Within r²SCAN+D3(BJ), BiAs7S12 (space group Pm) ((010) biaxial strain, ε = -0.8%) is found to have a strain energy of 0.372 meV per atom and a mean biaxial stress (tension positive) of -0.318 GPa.

GaAuZr (space group P63/mmc) was studied in PET-OMat-S (machine-learned potential), where its C44 equals 47.20 GPa, its VRH Poisson's ratio equals 0.320, its polycrystalline P-wave velocity equals 4.069 km/s, its polycrystalline transverse sound velocity equals 2.094 km/s and its θD^el equals 264.8 K.

Al2TeSe (space group P-6m2) was studied in rev-vdW-DF2, where its me* equals 0.54 mₑ.

PbSi3C2Ge2 (space group P-4m2) (constrained to the SnSi3C2Ge2 lattice) was studied in HSE06, where its DOS within ~0.2 eV of EF equals 0.143 states/eV per atom.

Within PBEsol, Mg2PAs3 (space group Cmc21) is found to have a me* of 0.42 mₑ.

Within PET-OMAD-S (machine-learned potential), Zn2YAl (space group Fm-3m) is found to have a polycrystalline P-wave velocity of 4.390 km/s, a polycrystalline transverse sound velocity of 2.166 km/s and a θD^el of 277.4 K.

C4H10N4S2 (space group P21/c) was studied in DSH, where its theoretical Eg equals 6.30 eV.

AlCu (space group P-6m2) was studied in PBEsol, where its ΔHf equals -0.01 eV/atom. Experiment gives AlCu (η2, C2/m) a formation enthalpy of -39.9 kJ/mol, or -0.207 eV/atom.

ZnFeIr2 (space group Fm-3m) was studied in PBEsol, where its mass per unit volume equals 15.83 g/cc, its nearest-neighbor distance averaged over all atoms equals 2.583 Å, its lattice parameter a equals 5.964 Å and its average distance from the Zn site to its 8 nearest neighbors equals 2.583 Å.

Within r2SCAN, Ge5Si5C4 (space group R3m) (at 6 GPa) is found to have a lattice parameter a of 3.347 Å, a cell parameter along the c axis of 62.42 Å, a mass per unit volume of 4.537 g/cc, a nearest-neighbor distance averaged over all atoms of 2.012 Å, a shortest Ge–X distance (X in the first shell) of 1.956 Å and a longest Ge–neighbour distance in the first coordination sphere of 2.342 Å.

Within BEEF-vdW, AlRuSr2O6 (space group Fm-3m) (remark: not the ground state) is found to have an atomic volume of 11.9 Å3/atom.

SnMg2Si2O8 (space group C2/m) was studied in mBJ, where its me* equals 0.51 mₑ.